Computed values

V substituting for W in WSBr in F-43m (1 in 8) was studied in BLYP (remark: doubtful), where its total magnetic moment per cell equals 1 μ_B and its largest single-site spin moment (m<sub>max</sub>) equals 0.582 μ_B. A zinc-for-gallium substitution (site 2 of 2) in Al1 Ga2 O6 Sc1 in R3 (substituted fraction x = 1/8) was studied in DFT-PBEsol, where its total magnetic moment per cell equals 1 μ_B and its largest single-site spin moment (m<sub>max</sub>) equals 0.097 μ_B. Within DFT-PBE, a neutral Al vacancy (site 4 of 5) in GaAl5N6 in Cm (36-atom cell) is found to have a total magnetic moment per cell of 3.001 μ_B and a largest single-site spin moment (m<sub>max</sub>) of 0.425 μ_B. Within optB88-vdW+U, a nitrogen-for-oxygen substitution (site 5 of 5) in ordered Mg<sub>0.2</sub>Zn<sub>0.8</sub>O in Cm (6.67% N doping) is found to have a total magnetic moment per cell of 1 μ_B and a largest single-site spin moment (m<sub>max</sub>) of 0.369 μ_B. An arsenic-for-selenium substitution in Cd1 Se1 Te1 Zn1 in Pmm2 (substituted fraction x = 1/8) was studied in DFT-HSE06 (remark: doubtful), where its total magnetic moment per cell equals 1 μ_B. Within DFT-r2SCAN, a neutral Zn vacancy in Mg3ZnO4 in Pm-3m (32-atom cell) is found to have a total magnetic moment per cell of 2 μ_B and a largest single-site spin moment (m<sub>max</sub>) of 0.138 μ_B. A magnesium-for-scandium substitution in Al1 Sb2 Sc1 in R3m (substituted fraction x = 1/7) was studied in DFT-HSE06 (remark: doubtful), where its total magnetic moment per cell equals 1 μ_B. A cerium-for-indium substitution in In1 O3 Sc1 in R3c (substituted fraction x = 1/8) was studied in DFT-PBE (remark: doubtful: the moment doesn't fit the electron count, so bands are partly filled on this k-mesh), where its total magnetic moment per cell equals 0.845 μ_B and its largest single-site spin moment (m<sub>max</sub>) equals 0.687 μ_B. A strontium-for-cesium substitution (7-fold site) in Cs2 Se3 Sn1 in C2/m (25% Sr doping) was studied in DFT-PBEsol (remark: doubtful), where its total magnetic moment per cell equals 0.229 μ_B and its largest single-site spin moment (m<sub>max</sub>) equals 0.045 μ_B. Within DFT-PBEsol, a neutral interstitial copper atom in yttrium niobate (YNbO<sub>4</sub>) in P2<sub>1</sub> (24 atoms per supercell) is found to have a total magnetic moment per cell of 0.926 μ_B and a largest single-site spin moment (m<sub>max</sub>) of 0.158 μ_B. The neutral lead vacancy in Pb1 S2 Zn1 in P6<sub>3</sub>mc (32 atoms per supercell) was studied in rev-vdW-DF2 (remark: doubtful), where its total magnetic moment per cell equals 0.179 μ_B and its largest single-site spin moment (m<sub>max</sub>) equals 0.017 μ_B. The neutral silicon vacancy in hafnium silicate (HfSiO<sub>4</sub>) in Cmmm (24 atoms per supercell) was studied in DFT-r2SCAN, where its total magnetic moment per cell equals 4 μ_B and its largest single-site spin moment (m<sub>max</sub>) equals 0.558 μ_B. Within DFT-PBEsol, a neutral Al interstitial in GaAlN2 in P3m1 (under +1.6% of biaxial strain in the (0001) plane, 32-atom cell) (remark: doubtful) is found to have a total magnetic moment per cell of 0.055 μ_B and a largest single-site spin moment (m<sub>max</sub>) of 0.007 μ_B. A selenium-for-nitrogen substitution in willemite-II silicon nitride in I-43d (substituted fraction x = 1/16) was studied in DFT-PBE (remark: doubtful), where its total magnetic moment per cell equals 0.000 μ_B and its largest single-site spin moment (m<sub>max</sub>) equals 0.000 μ_B. A titanium-for-indium substitution in Ba3 F2 In2 O5 in I4/mmm (substituted fraction x = 1/4) was studied in DFT-PBEsol (remark: doubtful), where its total magnetic moment per cell equals 0.124 μ_B and its largest single-site spin moment (m<sub>max</sub>) equals 0.041 μ_B. Within DFT-PBEsol, a nitrogen-for-oxygen substitution in Mg2 O4 Zr1 in I-42d (3.12% N doping) is found to have a total magnetic moment per cell of 1 μ_B and a largest single-site spin moment (m<sub>max</sub>) of 0.588 μ_B. Within PBE+U, a mercury-for-gallium substitution in Ga1 Li3 Sr1 Te4 in P-43m (substituted fraction x = 1/4) (remark: doubtful) is found to have a total magnetic moment per cell of 0.993 μ_B. Within DFT-PBE, a neutral lithium-on-indium antisite in tetragonal lithium indium oxide ((001)-oriented, in-plane biaxial strain of +1.2%, supercell size 32 atoms) is found to have a total magnetic moment per cell of 2 μ_B and a largest single-site spin moment (m<sub>max</sub>) of 0.136 μ_B. A bismuth-for-tin substitution in S2 Se2 Sn1 Zr1 in P3m1 (substituted fraction x = 1/4) was studied in PBE+D3(BJ) (remark: doubtful), where its total magnetic moment per cell equals 0.158 μ_B and its largest single-site spin moment (m<sub>max</sub>) equals 0.016 μ_B. Within r2SCAN+D4, the neutral zinc vacancy in Cd2 S3 Zn1 in Imm2 (30 atoms per supercell) (remark: doubtful: the moment doesn't fit the electron count, so bands are partly filled on this k-mesh) is found to have a total magnetic moment per cell of 1.302 μ_B and a largest single-site spin moment (m<sub>max</sub>) of 0.172 μ_B. Within DFT-r2SCAN, an antimony-for-silicon substitution (site 3 of 4) in silicon carbide (SiC) in Cm (substituted fraction x = 1/16) is found to have a total magnetic moment per cell of 0.999 μ_B and a largest single-site spin moment (m<sub>max</sub>) of 0.165 μ_B. A selenium-for-phosphorus substitution in a sheet of P1 Pb1 Te3 (substituted fraction x = 1/6) was studied in DFT (LDA) (remark: doubtful), where its total magnetic moment per cell equals 0.480 μ_B and its largest single-site spin moment (m<sub>max</sub>) equals 0.098 μ_B. Within AM05, the neutral magnesium vacancy (next to 3 Se and 1 Te) in Mg6 S2 Se3 Te1 in P3m1 (48 atoms per supercell) (remark: doubtful) is found to have a total magnetic moment per cell of 0.258 μ_B and a largest single-site spin moment (m<sub>max</sub>) of 0.186 μ_B. Within DFT-PBE, the neutral titanium vacancy in ordered Hf<sub>0.5</sub>Ti<sub>0.5</sub>O<sub>2</sub> in Pmn2<sub>1</sub> (24 atoms per supercell) is found to have a total magnetic moment per cell of 2 μ_B and a largest single-site spin moment (m<sub>max</sub>) of 0.703 μ_B.